formula; symmetry; theory; remark; result; experimental value
BaCaMgSb2; Cmc21; HSE06; -; "high-frequency dielectric constant ε∞ 8.93; refractive index 2.99; optical anisotropy Δn 0.040; normal-incidence reflectance below the band gap 0.249; electronic polarizability αe 28.6 Å³ per formula unit"; -
tavorite-type lithium vanadium fluorophosphate; -; HSE06; -; "high-frequency dielectric constant ε∞ 2.94; refractive index 1.71; optical anisotropy Δn 0.116; normal-incidence reflectance below the band gap 0.069; electronic polarizability αe 8.18 Å³ per formula unit"; -
Cr3 O8 Sr2; P-1, #2; HSE06; -; "high-frequency dielectric constant ε∞ 4.78; refractive index 2.19; optical anisotropy Δn 0.460; normal-incidence reflectance below the band gap 0.139; electronic polarizability αe 21.9 Å³ per formula unit"; -
O9 Sb2 Si3; P63/m, #176; r²SCAN and r²SCAN+rVV10; -; "high-frequency dielectric constant ε∞ 3.23; lattice contribution to the static dielectric constant 4.32; refractive index 1.80; optical anisotropy Δn 0.073; normal-incidence reflectance below the band gap 0.081; electronic polarizability αe 19.1 Å³ per formula unit"; -
Ba1 Se4 Sr1 Ti1; P21/m, #11; HSE06; -; "high-frequency dielectric constant ε∞ 5.41; refractive index 2.33; optical anisotropy Δn 0.084; normal-incidence reflectance below the band gap 0.159; electronic polarizability αe 29.7 Å³ per formula unit"; -
Cl1 H2 O2 Tm1; P21/m, #11; HSE06; -; "high-frequency dielectric constant ε∞ 3.22; refractive index 1.80; optical anisotropy Δn 0.068; normal-incidence reflectance below the band gap 0.081; electronic polarizability αe 6.84 Å³ per formula unit"; -
scheelite lanthanum niobate; -; r2SCAN; -; "high-frequency dielectric constant ε∞ 4.33; lattice contribution to the static dielectric constant 12.4; refractive index 2.08; optical anisotropy Δn 0.049; normal-incidence reflectance below the band gap 0.123; electronic polarizability αe 10.7 Å³ per formula unit"; LaNbO4 (C2/c): refractive index 2.105 (at 589 nm, middle principal value)
BiIn2Se4; P4/nnc; HSE06; -; "high-frequency dielectric constant ε∞ 7.66; refractive index 2.77; optical anisotropy Δn 0.042; normal-incidence reflectance below the band gap 0.220; electronic polarizability αe 34.4 Å³ per formula unit"; -
Al4 C1 N2 O1; I-42m, #121; HSE06; -; "high-frequency dielectric constant ε∞ 4.53; refractive index 2.13; optical anisotropy Δn 0.015; normal-incidence reflectance below the band gap 0.130; electronic polarizability αe 11.1 Å³ per formula unit"; -
Ca3 Fe1 O6 Rh1; R-3c, #167; r²SCAN+U and HSE06; -; "high-frequency dielectric constant ε∞ 4.58; lattice contribution to the static dielectric constant 11.2; refractive index 2.14; optical anisotropy Δn 0.376; normal-incidence reflectance below the band gap 0.132; electronic polarizability αe 16.9 Å³ per formula unit"; -
Cs3 F6 Y1; I4/mmm, #139; r2SCAN; has imaginary modes; "high-frequency dielectric constant ε∞ 2.08; refractive index 1.44; optical anisotropy Δn 0.032; normal-incidence reflectance below the band gap 0.033; electronic polarizability αe 15.9 Å³ per formula unit; highest polar LO phonon frequency 452 cm⁻¹"; -
Cu1 In1 O3 S1 Sr2; P4/nmm, #129; r2SCAN; has imaginary modes; "high-frequency dielectric constant ε∞ 4.93; refractive index 2.22; optical anisotropy Δn 0.108; normal-incidence reflectance below the band gap 0.144; electronic polarizability αe 17.6 Å³ per formula unit; highest polar LO phonon frequency 686 cm⁻¹"; -